1. LiLuPb (F-43m): r²SCAN ρ_calc 9.31 g cm⁻³, energy relative to competing phases 234 meV per atom, E_coh per atom 3.24 eV/atom, Fermi-level density of states 0.12 per eV per atom
2. Cs4CdBi2 (P42/mnm): r2SCAN+rVV10 ρ_calc 4.69 g cm⁻³, energy relative to competing phases 79 meV per atom, E_coh per atom 1.79 eV/atom